First-principles data

At the BEEF-vdW level, tetragonal BiMg5Ga2 in No. 139 shows an E_form of -0.1 eV/atom.
According to vdW-DF3-opt1, Ca substituting for Pt in 1T-PtS2 in P-3m1 (1 in 9) (remark: doubtful) has an energy of substitution of -0.9 eV.
At the DFT-PBEsol level, the (100) surface plane of monoclinic Ni2Pt in No. 12 (15.4-Å-thick slab) shows an E_vac − E_F of 5.0 eV.
At the optB88-vdW level, the (100) surface plane of tetragonal ZnHfMg in No. 129 (6.4-Å-thick slab) shows an E_vac − E_F of 3.7 eV.
At the sX-LDA level, the (100) surface plane of tetragonal RhCs4O4 in No. 87 (12.9-Å-thick slab) (remark: not the ground state) shows a calculated electronic band gap of 1.2 eV.
According to DFT (r2SCAN), the (110) surface plane of tetragonal Sn3CdSe4 in No. 123 (5.9-Å-thick slab) has a specific surface energy of 0.1 J/m2.
At the r²SCAN+SOC level, the point defect Au_Zn (next to 9 Ni and 3 Zn) in hexagonal Zn4Ni3 in No. 176 (site fraction 1/16) (remark: doubtful: it includes the strain energy of another functional's geometry) shows an energy of substitution of 0.5 eV.
At the hybrid DFT (HSE06) level, the (0001) surface plane of trigonal Cd2EuSb2 in No. 164 (22.3-Å-thick slab) shows an ionization potential of 4.1 eV.
At the PET-OMat-S (machine-learned potential) level, the point defect V_C^0 in hexagonal Zr3CN2 in No. 187 (relative to the pure elements, supercell of 36 atoms) shows an energy of formation of 0.9 eV.
At the DFT (r2SCAN) level, the point defect As_i^0 in orthorhombic Co4AsSb3 in No. 25 (relative to the pure elements, supercell of 32 atoms) (remark: doubtful: it includes the strain energy of another functional's geometry) shows an energy of formation of 3.3 eV.
According to DFT (r2SCAN), the point defect V_Sr^0 (site 1 of 3) in tetragonal Mg4Sr5Ba in No. 123 (calculated in a cell of 40 atoms) has a mean outward displacement of first-shell atoms from the defect site of -0.674 angstrom and a largest displacement magnitude among host-lattice atoms of 0.679 angstrom.
At the DFT-PBEsol level, a (001) thin film of SnCu3 (~10 Å thick) shows an electronic DOS in a window of about ±0.2 eV centered on the Fermi energy of 0.383 states/eV per atom.
At the PET-OMat-S (machine-learned potential) level, Ta4Ti3VFe4 in P2/m shows a mean atomic volume of 15 Å3/atom.
According to DFT-PBEsol, the (110) surface of Pd8ZnIn2 in C2/m (7.8 Å film) has an electronic DOS in a window of about ±0.2 eV centered on the Fermi energy of 0.478 states/eV per atom.
At the DFT (r2SCAN) level, the point defect V_Pt^0 (next to 2 Mn, 8 Pt and 2 Y) in tetragonal Pt6MnY in No. 123 (calculated in a cell of 32 atoms) (remark: doubtful) shows a net spin magnetic moment per cell of 17.83 μ_B.
At the PET-OMAD-S+D3(BJ) (machine-learned potential) level, Ga substituting for Ge (site 3 of 5) in Sn6Ge5Si5 in P3m1 (1 in 15) shows an energy of substitution of 0.2 eV.